Calculated properties

Compound, Space group, System, Theory, Remark, Result
Nb2TaSi2, #127, "neutral V_Si center, supercell of 30 atoms", r2SCAN+D3(BJ)+SOC, -, N(E) within ~0.4 eV of EF 0.428 states/eV per atom
Ti5TaIr2, P-4m2, "neutral Ti-on-Ta antisite, 32-atom cell", r2SCAN, -, N(E) within ~0.4 eV of EF 1.123 states/eV per atom
CrOCl, #59, "two-dimensional (2D) nanosheet, layer number N = 1", r2SCAN+rVV10, -, formation energy per atom -2.01 eV/atom
Rh3Hf2Y, #123, -, PBEsol, -, mean atomic volume 17.9 Å^3/atom
CoPSe, P213, "(001) surface, 11.0 Å film", HSEsol, -, calculated E_gap 0.98 eV
Cu4Pt2Co, #71, "(100)-oriented surface, 4.0 Å thick film", r2SCAN, -, N(E) within ~0.2 eV of EF 0.478 states/eV per atom; spin polarization near EF -34.54 %; maximum spin magnetic moment on a single atom 2.197 Bohr magnetons
ordered Cd0.2Hg0.4Zn0.4Se, #44, "(100)-oriented surface, 8.3 Å thick film", r2SCAN, -, ionization potential 5.60 eV
AgAu3, #65, "neutral Ag_i center, supercell of 32 atoms", r2SCAN+SOC, -, N(E) within ~0.4 eV of EF 0.260 states/eV per atom
Al4InAu3Ca2, #115, "neutral N_i center, supercell of 30 atoms", rev-vdW-DF2, -, N(E) within ~0.4 eV of EF 0.406 states/eV per atom
ordered YOBr0.5I0.5, #99, -, r2SCAN+D3(BJ), -, cell length a 3.878 Å; c 8.761 Å
PdAg2GaF6, P-1, -, OFR2, "doubtful: the average over energy may be far from the value at the Fermi level itself, and can even change the other way", N(E) within ~0.4 eV of EF 0.279 states/eV per atom
ZnLiNaO2, #12, "(100)-oriented surface, 10.5 Å thick film", HSE06, -, conduction band minimum below the vacuum level 1.60 eV
ordered Ga2SiSe0.5S0.5, #82, -, PBEsol, -, bulk modulus B0 66 GPa
MgCd2ZnO4, P2/m, -, r2SCAN, -, cell length a 5.451 Å; b-axis lattice constant 3.147 Å; c 5.553 Å
Au3PdNi3La2, #8, -, WC, -, N(E) within ~0.4 eV of EF 0.601 states/eV per atom
AuMgBa2, #123, "(110)-oriented surface, 8.5 Å thick film", r2SCAN, -, surface energy per unit area 0.45 J/m^2
Ir2Ti, #65, "(010)-oriented surface, 11.8 Å thick film", PET-OMAD-S (machine-learned potential), -, surface energy per unit area 2.90 J/m^2
SnNbTa, #107, "(100)-oriented surface, 5.3 Å thick film", PBEsol, -, N(E) within ~0.2 eV of EF 0.978 states/eV per atom
ScZrZn2, P4/mmm, "(110) surface, 11.5 Å film", r2SCAN, -, mean nearest-neighbour (NN) spacing 2.816 Å; film thickness t from the outermost nuclear positions 9.558 Å; minimum distance between any two atoms 2.761 Å
ordered Cd0.4Zn0.6S, #5, "Al_Zn center (site 2 of 2), 1 of 9 replaced", HSE06, -, calculated maximum bandgap in the neighbourhood of the Fermi energy 2.629 eV; calculated energy gap between occupied and unoccupied states 0.000 eV
Cd2Hg2S2SeTe, Amm2, -, rVV10, doubtful: it includes the strain energy of another functional's geometry, formation energy per atom -0.33 eV/atom
Sn3RuLa, #107, "(100)-oriented surface, 9.5 Å thick film", PET-OMat-S (machine-learned potential), -, surface energy per unit area 0.82 J/m^2
HfZr2Rh3, Immm, "(001) surface, 14.9 Å film", HSE06, -, N(E) within ~0.2 eV of EF 0.352 states/eV per atom
beta-NaFeO2-type MgSiN2, -, "Re_Mg center, 12.5% Re-doped", r2SCAN0, "doubtful: differences from other cells or methods may come from unequal k-meshes, smearings or other settings", maximum spin magnetic moment on a single atom 0.487 Bohr magnetons
D022 Al3Nb, -, -, PBEsol, -, N(E) within ~0.4 eV of EF 0.171 states/eV per atom
SnCrRbSe4, #6, -, HSE06, -, calculated maximum bandgap in the neighbourhood of the Fermi energy 0.685 eV; calculated energy gap between occupied and unoccupied states 0.685 eV; maximum spin magnetic moment on a single atom 3.158 Bohr magnetons
PdMgSr, -, "film, in (100) orientation,, about 8 Å thick, with silicon in place of the outermost palladium", LDA, -, N(E) within ~0.2 eV of EF 0.591 states/eV per atom
Ti, #191, "Rh_Ti center (11-fold site), 1 of 36 replaced", r2SCAN+SOC, -, N(E) within ~0.4 eV of EF 1.074 states/eV per atom
Ga2AgRh2, #127, "neutral Rh_Ag center, relative to the pure elements, supercell of 30 atoms", r2SCAN+SOC, doubtful: it includes the strain energy of another functional's geometry, formation energy 0.21 eV
Mn3Au4, I4/mmm, -, PBEsol, not the ground state, mean atomic volume 15.7 Å^3/atom
EuMg2, -, "film, in (10-10) orientation,, about 11 Å thick, with strontium in place of the outermost europium", PBEsol, -, mean nearest-neighbour (NN) spacing 3.224 Å; distance between the outermost atomic planes 9.200 Å; nearest-neighbour distance from a substitution site to the rest of the slab 3.563 Å
Al4Y4O11, #6, "neutral Al_i center, supercell of 38 atoms", LMBJ, -, net spin magnetic moment per cell 1 Bohr magnetons; maximum spin magnetic moment on a single atom 0.210 Bohr magnetons